Computed values

Within HSEsol, AlLa2Y [P4/mmm] (on the lattice of MgLa2Y) is found to have a lowest optical phonon at the zone centre (negative if imaginary) of -34.67 cm⁻¹.
1T-PtS₂ (-1.5% biaxial strain in the (10-10) plane) was studied in GFN1-xTB (tight binding), where its lowest optical phonon at the zone centre (negative if imaginary) equals -305.6 cm⁻¹.
Within PET-MAD-S 1.6 (machine-learned potential), tetragonal SrMgPt₂Sn [No. 119] is found to have a lowest optical phonon at the zone centre (negative if imaginary) of 90.04 cm⁻¹.
hexagonal ScTe [No. 194] (+1.6% biaxial strain in the (0001) plane) was studied in r2SCAN meta-GGA, where its lowest optical phonon at the zone centre (negative if imaginary) equals 74.01 cm⁻¹.
Within SevenNet-0 (machine-learned potential), orthorhombic NbPd [No. 51] is found to have a lowest optical phonon at the zone centre (negative if imaginary) of -29.15 cm⁻¹.
Sn6S5Se [C2/m] (on the lattice of Pb6S5Se) was studied in r2SCAN meta-GGA, where its lowest optical phonon at the zone centre (negative if imaginary) equals -106.9 cm⁻¹.
tetragonal SrNi₂As₂ [No. 139] (+3% biaxial strain in the (100) plane, other dimensions held) was studied in MACE-MPA-0 (machine-learned potential), where its lowest optical phonon at the zone centre (negative if imaginary) equals -49.64 cm⁻¹.
HfTaGaC [P-3m1] (+1% biaxial strain in the (11-20) plane) was studied in DFT (PBEsol), where its lowest optical phonon at the zone centre (negative if imaginary) equals 56.03 cm⁻¹.
Within r2SCAN meta-GGA, tetragonal Sc₄Co [No. 87] (+1% biaxial strain in the (100) plane) is found to have a lowest optical phonon at the zone centre (negative if imaginary) of 90.06 cm⁻¹.
Within DFT-LDA, cubic RbLiS [No. 216] is found to have a lowest optical phonon at the zone centre (negative if imaginary) of 155.7 cm⁻¹.
Within PET-OMat-S (machine-learned potential), hexagonal RhAl₃ [No. 194] is found to have a lowest optical phonon at the zone centre (negative if imaginary) of 80.35 cm⁻¹.
Within SG4, cubic CsYbCl₃ (+2.4% uniaxial strain along [110]) is found to have a lowest optical phonon at the zone centre (negative if imaginary) of 36.31 cm⁻¹, a mean electronic relative permittivity of 2.850 and a long-wavelength refractive index (mean over directions) of 1.688.
Within r2SCAN+D3(BJ), orthorhombic CsRb₂AuF₄ [No. 44] is found to have a lowest optical phonon at the zone centre (negative if imaginary) of -175.7 cm⁻¹, a mean electronic relative permittivity of 2.611 and a long-wavelength refractive index (mean over directions) of 1.616.
Within r2SCAN meta-GGA, Ni7Ag [Fm-3m] is found to have a lowest optical phonon at the zone centre (negative if imaginary) of 108.5 cm⁻¹.
Within HSE06 hybrid DFT, monoclinic Sr₂SnF₈ [No. 12] is found to have a lowest optical phonon at the zone centre (negative if imaginary) of 91.34 cm⁻¹.
tetragonal Ni₇Al [No. 139] (+1.5% biaxial strain in the (100) plane, other dimensions held) was studied in PET-OMat-S (machine-learned potential), where its lowest optical phonon at the zone centre (negative if imaginary) equals 137.9 cm⁻¹.
monoclinic Mg₃CdHg₂S₆ [No. 12] was studied in DFT (PBEsol), where its lowest optical phonon at the zone centre (negative if imaginary) equals 39.33 cm⁻¹.
Within SevenNet-0 (machine-learned potential), tetragonal BaRh₂GaAs [No. 107] (+0.5% biaxial strain in the (100) plane) is found to have a lowest optical phonon at the zone centre (negative if imaginary) of 59.04 cm⁻¹.
tetragonal LaCo₂Ga₂B [No. 123] (+3.38% shear strain between [100] and [001]) was studied in r2SCAN meta-GGA, where its lowest optical phonon at the zone centre (negative if imaginary) equals 108.2 cm⁻¹.
cubic Sr₄Zr₃PbO₁₂ [No. 229] (on the lattice of Ba4Zr3PbO12) was studied in DFT (PBEsol), where its lowest optical phonon at the zone centre (negative if imaginary) equals -161.4 cm⁻¹, its mean electronic relative permittivity equals 4.769, its long-wavelength refractive index (mean over directions) equals 2.184 and its birefringence (extraordinary less ordinary index) equals 0.000.
Within HSE06 hybrid DFT, L21 MnPd₂In (-0.75% biaxial strain in the (001) plane) is found to have a lowest optical phonon at the zone centre (negative if imaginary) of 102.4 cm⁻¹.
W2RuNi [Pmm2] was studied in DFT (PBEsol), where its lowest optical phonon at the zone centre (negative if imaginary) equals 82.56 cm⁻¹.
hexagonal Rb₂NaP [No. 194] (+1.5% biaxial strain in the (0001) plane, other dimensions held) was studied in HSE06 hybrid DFT, where its lowest optical phonon at the zone centre (negative if imaginary) equals 48.53 cm⁻¹.
Within r2SCAN meta-GGA, monoclinic Sc₅InN₆ [No. 10] is found to have a lowest optical phonon at the zone centre (negative if imaginary) of 128.6 cm⁻¹.